formula, space group, method, density [g cm⁻³], formation energy with respect to competing phases [meV atom⁻¹]
Mn3K2F12, R3m, r2SCAN+U, 2.66, 130